Simulation summary

crystal & symmetry & case & method & remark & result \\
\hline
niobium monoboride & - & (001)-oriented slab, about 8 Å thick, with Ta for the outermost Nb & PBEsol & - & density of states within about 0.2 eV of the Fermi level 0.268 states/eV per atom \\
L12 HfRh$_3$ & - & - & r2SCAN+D3(BJ) & - & density of states within about 0.2 eV of the Fermi level 0.795 states/eV per atom; mean Fermi velocity 4.712 10⁵ m/s \\
Ti2C & Fd-3m & (001) surface, 8.6 Å film & PBEsol & - & density of states within about 0.2 eV of the Fermi level 0.602 states/eV per atom \\
cubic BaMg$_2$Tl (110) surface & Fm-3m & 10.8 Å film & r2SCAN & doubtful & density of states within about 0.2 eV of the Fermi level 0.608 states/eV per atom \\
LaNiGa2 & Cmmm & (100) surface, 6.4 Å film & PBE & - & density of states within about 0.2 eV of the Fermi level 0.901 states/eV per atom \\
lautite (CuAsS) & - & (001) surface plane, 5.4 Å film & PBE+D4 & - & density of states within about 0.2 eV of the Fermi level 0.297 states/eV per atom \\
trigonal NiCuAl & P3m1 & - & SCAN & - & density of states within about 0.2 eV of the Fermi level 0.518 states/eV per atom; mean Fermi velocity 5.078 10⁵ m/s \\
ZrTi2N3 & P-3m1 & (10-10) surface, 5.3 Å film & PBE & - & density of states within about 0.2 eV of the Fermi level 0.541 states/eV per atom \\